[optB88-vdW//rev-vdW-DF2] elementary step CH3C(C)CHC(CH)CH3* + O* → CH3C(CH)CHC(C)CH2* + OH* on Ru(10-15) (remark: the same calculation in rev-vdW-DF2 missed its lab check): activation barrier from reactants adsorbed at infinite separation = 1.26 eV
[RPBE//rev-vdW-DF2] reaction MoH2Cp2* + H* → MoHCp2* + H2* on Mo(110) precovered with 4.6 H per nm², surface cell area 1.75 nm² (remark: only an estimate, as no saddle converged): activation barrier from reactants adsorbed at infinite separation = 2.32 eV